Computed values

crystal, method, remark, Em(Ge_Rh–V_Rh) along [001] [eV], Em(Ge_Rh–V_Rh) along [13̄0] [eV]
Ge diffusion along the Σ5 (310)[001] symmetric tilt grain boundary in fcc Rh, DFT-PBEsol, the same calculation in r2SCAN missed its lab check, 1.05, 1.12